Q: What does PBE give for TiCu intermetallic (Pm3̄m) (in the unit cell of ScCu)?
A: The net magnetic moment is 0.49 μB/atom.

Task: estimate the LDA result for iron nickel germanide (FeNi₂Ge) (P4/mmm) (remark: not the ground state).
Answer: net magnetic moment 0.58 μB/atom

Task: estimate the r2SCAN result for Zn3CrAlO6 (R3m).
Answer: net magnetic moment 0.27 μB/atom

Task: estimate the PBEsol result for VSeTe (P6̄m2) (in the unit cell of MoSeTe).
Answer: net magnetic moment 0.29 μB/atom